Calculated properties

NiCoFe14 (space group No. 139) / rMS-RPBEl / magnetic moment: 2.3 Bohr magnetons per atom